Calculated properties

tetragonal ordered In$_{0.8}$Ga$_{0.2}$Sb (I-4)
functional: mTASK
calculated energy gap: 0.3 eV
experiment: In0.8Ga0.2Sb (alloy, F-43m): band gap = 0.23 eV (polycrystal, 300 K, electrical and optical)

rhombohedral tin zinc selenide (SnZnSe$_2$) (R3m)
functional: vdW-DF2
calculated energy gap: 0.6 eV

tetragonal ordered Y$_3$CdAl$_{0.5}$In$_{1.5}$ (I4mm)
functional: HISS
calculated energy gap: 0.0 eV

rhombohedral beryllium mercury telluride (BeHg$_6$Te$_7$) (R3m)
functional: r2SCAN+D4
calculated energy gap: 0.0 eV

orthorhombic zirconium vanadium boride (Zr$_2$VB$_4$) (Immm)
functional: SOGGA
calculated energy gap: 0.0 eV

Ga5AlP2As4 (R3), +3.6% uniaxial strain along [1-100], other dimensions held
functional: HSE06
calculated energy gap: 1.3 eV

Mg3Mn3Se4Te2 (P3m1)
functional: r2SCAN+rVV10
remark: not the ground state
calculated energy gap: 0.7 eV

monoclinic yttrium lithium sulfide (YLiS$_2$) (P2/m)
functional: HSE06
calculated energy gap: 3.3 eV

KLa2RuO6 (C2/m)
functional: HSEsol
remark: not the ground state
calculated energy gap: 2.4 eV

orthorhombic SbPO$_4$ (Cmcm)
functional: DD-RSH-CAM
calculated energy gap: 6.4 eV

tetragonal Rb$_2$GeF$_4$Br$_2$ (I4/mmm)
functional: TM
calculated energy gap: 3.9 eV

tetragonal Ba-In-Ga compound BaIn$_2$Ga$_2$ (I4/mmm), at p = 6 GPa
functional: HSEsol+SOC
calculated energy gap: 0.0 eV

Ba5Ca3Cd2 (P1)
functional: HSE06
calculated energy gap: 0.0 eV

hexagonal NiCo$_2$SiGe (P-6m2), at p = 12 GPa
functional: HSE06
calculated energy gap: 0.0 eV

tetragonal cesium barium arsenide (CsBaAs) (P4/nmm)
functional: PBEsol
calculated energy gap: 0.7 eV

rhombohedral scandium indium aluminum nitride (Sc$_3$In$_2$Al$_2$N$_7$) (R-3m), biaxially strained by -2% in the (0001) plane
functional: HSE06
calculated energy gap: 1.5 eV